First-principles data

1. Ni2O6PbSn (space group R3): HSE06 hybrid DFT maximum zone-centre vibrational frequency of the computational cell 629.8 cm^-1, largest single-site spin moment (m_max) 1.754 Bohr magnetons
2. SrLa2O2F4 (space group I4/mmm): r2SCAN meta-GGA hole conductivity effective mass (directional harmonic mean) 4.821 m_0
3. AsBa2LaO6 (space group C2/m): DFT (PBEsol) compression modulus 139 GPa
4. Br6CdPbTl2 (space group R3): MS0 hole conductivity effective mass (directional harmonic mean) 0.949 m_0
5. Pt3W (space group P4/mmm): HSE06 hybrid DFT (remark: doubtful: it includes the strain energy of another functional's geometry) formation energy per atom -0.27 eV/atom
6. GeRu4Zn2Zr (space group P4/mmm): PET-OMat-S (machine-learned potential) Voigt–Reuss–Hill shear modulus 81.31 GPa, isotropic Young's modulus in the Voigt–Reuss–Hill (VRH) scheme 213.1 GPa, c11 299.0 GPa, c12 116.0 GPa, c13 144.5 GPa, c33 276.2 GPa
7. GeO4Ti (space group P2/c): r2SCAN meta-GGA compression modulus 247 GPa
8. Ge2RhSiSr (space group I4mm): DFT (PBEsol) electrical resistivity at 300 K 23.0 μΩ·cm
9. Mg3ZnO4 (space group R-3m), +1.6% uniaxial strain along [1-100]: r2SCAN meta-GGA mean atomic volume 9.5 A^3/atom
10. Ba2SrCaCd (space group P4/mmm): vdW-DF-cx mean atomic volume 48.7 A^3/atom
11. Cs2HgTe (space group Fm-3m): rSCAN (remark: doubtful: it includes the strain energy of another functional's geometry) formation energy per atom -0.88 eV/atom
12. IrLiSe2 (space group P-3m1): r²SCAN+D3(BJ)-ATM formation energy per atom -0.78 eV/atom